Simulation summary

HSE12s predicts that the (10-11) surface of NaMnCl3 [R-3] (10.8 Å film) has a calculated E_g of 5.22 eV.

DFT (PBEsol) predicts that a (10-11) slab of IrCo [P-3m1, #164] (t_film = 6.6 Å) has a calculated E_g of 0.00 eV.

HSE06 hybrid DFT gives a (101) slab of Sc3PtNi2 [P4/mmm, #123] (t_film = 12.0 Å) a calculated E_g of 0.00 eV.

GAM gives a (10-11)-oriented slab of Fe4Ni (slab thickness ca. 8 Å, Miller indices {733} referred to the underlying cubic lattice) a calculated E_g of 0.00 eV.